Simulation summary

[r2SCAN] RuKO3 [R-3, No. 148]: density = 4.29 g/cm³, energy above competing phases = -11 meV/atom, cohesive energy = 4.53 eV/atom
[r2SCAN] CdHfO3 [Pnma]: density = 9.05 g/cm³, energy above competing phases = 18 meV/atom, cohesive energy = 5.96 eV/atom
[r²SCAN+U] La2MnGeO6 [Pn-3]: density = 6.77 g/cm³, energy above competing phases = 38 meV/atom
[r2SCAN] GaCo2Mn4Si [C2, No. 5]: density = 7.07 g/cm³, cohesive energy = 3.92 eV/atom, states at Fermi level = 0.41 per eV per atom
[PBE] gamma-Rh2SrAs2: density = 7.29 g/cm³, cohesive energy = 4.59 eV/atom, states at Fermi level = 0.70 per eV per atom
[r2SCAN] HgLu2F8 [C2/m, No. 12]: density = 8.64 g/cm³, cohesive energy = 5.05 eV/atom
[r²SCAN+rVV10] Y2C12Te3 [P-3, No. 147]: density = 4.17 g/cm³, energy above competing phases = 33 meV/atom, cohesive energy = 6.86 eV/atom, states at Fermi level = 0.02 per eV per atom
[r2SCAN] WPb3O5I2 [Cmcm, No. 63]: density = 8.06 g/cm³, energy above competing phases = 25 meV/atom, cohesive energy = 4.58 eV/atom
[r2SCAN] AuMg3 [Pm-3n, No. 223]: density = 5.86 g/cm³, cohesive energy = 2.44 eV/atom, states at Fermi level = 0.44 per eV per atom
[PBE] SrAs3 [C2/m, No. 12]: density = 5.04 g/cm³, energy above competing phases = -33 meV/atom, cohesive energy = 3.24 eV/atom, states at Fermi level = 0.10 per eV per atom
[r²SCAN+rVV10] 3R-Nb2CS2: density = 5.44 g/cm³, cohesive energy = 6.53 eV/atom, states at Fermi level = 0.31 per eV per atom
[r2SCAN] TiHgB [P63/mmc]: density = 10.14 g/cm³, energy above competing phases = 5 meV/atom, cohesive energy = 4.37 eV/atom, states at Fermi level = 0.31 per eV per atom
[r2SCAN] Mn2GeSe4 olivine: density = 5.04 g/cm³, energy above competing phases = 6 meV/atom, cohesive energy = 3.59 eV/atom [lab value: Mn2GeSe4 (orthorhombic): density = 5.062 g/cm³ (X-ray density from lattice parameters)]
[r2SCAN] VCoLi2O4 [R-3m, No. 166]: density = 4.68 g/cm³, energy above competing phases = 86 meV/atom, cohesive energy = 5.14 eV/atom
[r²SCAN+U+rVV10] CoKCl3 [Pnma, No. 62]: density = 3.01 g/cm³, energy above competing phases = 25 meV/atom
[r2SCAN] CeYGa4 [P6/mmm]: density = 6.47 g/cm³, energy above competing phases = 7 meV/atom, cohesive energy = 3.99 eV/atom, states at Fermi level = 0.87 per eV per atom